Computed values

ωB97M-V/SMD//B3LYP-D4 gives the third transition state in the aqueous cleavage of the In-O bond of In(OH)2(H2O)-OSi(OH)3 (a cluster model of a silicate of In) by H3PO4 (3 further explicit waters, etchant at 1 mol/L, a path on which the metal first binds the new group; at this point: In-O breaks) a In-O Wiberg bond order (bond to the leaving group) of 0.16, an intrinsic atomic orbital charge on the central In of 1.56 e and an intrinsic atomic orbital charge on the leaving O of -0.90 e.